Crystal	Space group	Case	Theory	Result
rhombohedral AsCu₃Mg₂	R3̄m, no. 166	-	r2SCAN-L	mean density of states in a window of roughly ±0.2 eV centred on E_F 0.267 states/eV per atom
trigonal SSe₅W₂Zr	P3m1, no. 156	-	r2SCAN	mean density of states in a window of roughly ±0.2 eV centred on E_F 0.315 states/eV per atom
hexagonal BaCuSn	P6̄m2, no. 187	-	r2SCAN	mean density of states in a window of roughly ±0.2 eV centred on E_F 0.737 states/eV per atom; mean carrier speed at the Fermi energy 4.067 10⁵ m/s
delta-AuSn	P63/mmc	-0.5% uniaxial strain along [11-20]	PBEsol	mean density of states in a window of roughly ±0.2 eV centred on E_F 0.321 states/eV per atom; mean carrier speed at the Fermi energy 11.41 10⁵ m/s; free-carrier plasma energy averaged over all directions 7.375 eV; ρ × λ (directional average) 10.82 10⁻¹⁶ Ω m²
tetragonal CdNiOS	P4/nmm, no. 129	-	r2SCAN	mean density of states in a window of roughly ±0.2 eV centred on E_F 0.476 states/eV per atom; Voigt–Reuss–Hill shear modulus 28.81 GPa; E_VRH 76.92 GPa; elastic constant C11 246.0 GPa; elastic constant C12 107.1 GPa; elastic constant C13 46.58 GPa
tetragonal Pd₂Ti	I4/mmm, no. 139	+3% [100] uniaxial strain	LAK	mean density of states in a window of roughly ±0.2 eV centred on E_F 0.518 states/eV per atom; mean carrier speed at the Fermi energy 3.640 10⁵ m/s; uniaxial stress σ (positive in tension) -0.308 GPa
tetragonal Si₂VZr₂	P4/mbm, no. 127	-	r2SCAN+SOC	mean density of states in a window of roughly ±0.2 eV centred on E_F 0.517 states/eV per atom
HfTiPdCu	P4mm	-	HSE06	mean density of states in a window of roughly ±0.2 eV centred on E_F 0.462 states/eV per atom; mean carrier speed at the Fermi energy 4.385 10⁵ m/s